DFT results

| compound | space group | method | result |
|---|---|---|---|
| vanadium gallium nitride (V2GaN) | R3m | DFT (r2SCAN) | Fermi-level DOS projected onto V 3d orbitals (per eV per V atom) 1.12; Fermi-level DOS projected onto Ga 4s orbitals (per eV per Ga atom) 0.010; Fermi-level DOS projected onto Ga 4p orbitals (per eV per Ga atom) 0.091; Fermi-level DOS projected onto N 2p orbitals (per eV per N atom) 0.086 |
| Hf-Zr-Al compound HfZr5Al2 | Pbam | DFT (r2SCAN) | Fermi-level DOS projected onto Hf 5d orbitals (per eV per Hf atom) 0.71; Fermi-level DOS projected onto Zr 4d orbitals (per eV per Zr atom) 0.78; Fermi-level DOS projected onto Al 3p orbitals (per eV per Al atom) 0.20 |